Computed values

At the HSE06 level, low-density a-InGaZnO₄ containing one V_O, ρ = 5.24 g cm⁻³ (number of atoms: 168, sample index: 5) (remark: a learned potential made the glass; not checked against measurements; the RPA puts such levels lower in energy; corrected for the glass's own relaxation) shows a +2/0 transition level depth below the conduction band edge, from the global-minimum site of each charge state of -0.21 eV.
According to HSE06 (relaxed in HSE06), oxygen interstitial (O_i) in a-In-Ga-Zn-O with In:Ga:Zn = 3:2:1 (peroxide dumbbell when relaxed at charge 0, O–In bonds of 2.13/2.27 Å at one end and 2.23/2.25/2.34 Å at the other) (remark: a learned potential made the glass; not checked against measurements, and a related check on crystals missed; one site in one model) has a (−/0) defect level below the bottom of the conduction band of 0.70 eV, a (2−/−) defect level below the bottom of the conduction band of 1.35 eV, a (2−/0) defect level above the top of the valence band of 1.49 eV, a (−/0) defect level above the top of the valence band of 1.82 eV and a (2−/−) defect level above the top of the valence band of 1.17 eV.